Computed values

1. InGaZnO₄ (amorphous, low density, 4.75 g/cm³), O atom (bonded to 1 Ga and 2 Zn; 3.27 Å from the defect) at an O vacancy holding two H (charge +2; as one H on metal and a hydroxyl; the missing O was bonded to 1 In, 1 Ga and 1 Zn; nearest metals Ga at 1.8 Å, In at 2.1 Å, Zn at 2.6 Å, Ga at 3.1 Å and Zn at 3.8 Å): LAK on r²SCAN geometries (remark: such values missed their lab check; a learned potential made the glass) ¹⁷O C_Q 4.56 MHz